First-principles data

NH4ZrSnF7 [Pmna, orthorhombic] was studied in r2SCAN, where its effective electron mass in the b direction equals 4.5 mₑ.